Computed values

Compound, Space group, Case, Functional, Anion-site hydrogen adsorption energy ΔE_ads [eV]
NaMo2P3O12 (100) surface, "C2, no. 5", on: anion, r2SCAN+U, -1.51